Simulation summary

isolated Sc atom on defective free-standing ML GaS (one V_S, upper face) by r2SCAN+rVV10 (remark: this method missed its lab check) -> binding energy (at its deepest site, against the free atom, positive if bound) 4.89 eV, energy relative to the free atom (at the transition state for passing through) -2.22 eV, energy relative to bulk Sc (at its deepest site) -0.69 eV, energy relative to bulk Sc (at the transition state for passing through) 1.98 eV, energy relative to an adatom on the pristine sheet (at its deepest site) -3.65 eV, energy relative to an adatom on the pristine sheet (at the transition state for passing through) -0.98 eV